Compound & Space group & Case & Theory & Result \\
\hline
Mg$_2$RuH$_6$ & Fm$\bar{3}$m & - & r²SCAN+D3(BJ) & lowest optical phonon at the zone centre (negative if imaginary) -179.1 cm⁻¹; mean electronic relative permittivity 4.846; long-wavelength refractive index (mean over directions) 2.201; birefringence (extraordinary less ordinary index) 0.000 \\
CoAlSi & P21/m & at 3 GPa & PBEsol & lowest optical phonon at the zone centre (negative if imaginary) 182.4 cm⁻¹ \\
Pb$_2$Sn$_2$Se$_2$TeS & Cm & -0.8% [010] uniaxial strain & HSE06 & lowest optical phonon at the zone centre (negative if imaginary) 31.19 cm⁻¹ \\
CuAuCdGeS$_3$Te & P1 & at p = 2 GPa & HSE06 & lowest optical phonon at the zone centre (negative if imaginary) 17.94 cm⁻¹ \\
GaAl$_4$N$_2$P$_3$ & I$\bar{4}$m2 & -1.6% equibiaxial strain in (001) & SG4 & lowest optical phonon at the zone centre (negative if imaginary) 77.94 cm⁻¹ \\
BeMn$_3$O$_6$ & R3 & - & HSE06 & lowest optical phonon at the zone centre (negative if imaginary) 173.1 cm⁻¹ \\
zinc oxide (ZnO) & P6$_3$mc & -1% equibiaxial strain in (11$\bar{2}$0) & Tersoff (force field) & lowest optical phonon at the zone centre (negative if imaginary) 41.82 cm⁻¹ \\
orthorhombic gadolinium scandate & - & -3% [001] uniaxial strain, lateral dimensions fixed & MACE-MPA-0 (machine-learned potential) & lowest optical phonon at the zone centre (negative if imaginary) 81.83 cm⁻¹ \\